Simulation summary

formula	symmetry	system	functional	result
AgRuTaO5	P2_1/c	-	r2SCAN	ρ_calc 8.28 g/cc; energy above the lowest-energy combination of other phases 65 meV/atom; E_coh 5.69 eV per atom
MgAl2SiO6	C2	-	r2SCAN	ρ_calc 3.48 g/cc; energy above the lowest-energy combination of other phases 18 meV/atom; E_coh 6.23 eV per atom
Ni3PdSb3	R-3m	-	r2SCAN+rVV10	ρ_calc 9.12 g/cc; energy above the lowest-energy combination of other phases 42 meV/atom; E_coh 4.19 eV per atom; Fermi-level density of states 0.55 per eV per atom
RbCO2N4	C2/c	-	r2SCAN+rVV10	ρ_calc 2.84 g/cc; energy above the lowest-energy combination of other phases 663 meV/atom; E_coh 4.40 eV per atom
Ni2GaAlS5	P4/nmm	-	r2SCAN+rVV10	ρ_calc 3.71 g/cc; energy above the lowest-energy combination of other phases 148 meV/atom; E_coh 4.21 eV per atom
Ru2Cu4Si	Cm	-	r2SCAN	ρ_calc 9.48 g/cc; energy above the lowest-energy combination of other phases 50 meV/atom; E_coh 4.83 eV per atom; Fermi-level density of states 0.50 per eV per atom
YFe	R-3m	-	r2SCAN	ρ_calc 5.09 g/cc; E_coh 4.25 eV per atom; Fermi-level density of states 0.964 per eV per atom
Ag4PtSe3	P-1	no spin	r2SCAN+rVV10	ρ_calc 8.54 g/cc; E_coh 3.40 eV per atom; Fermi-level density of states 0.316 per eV per atom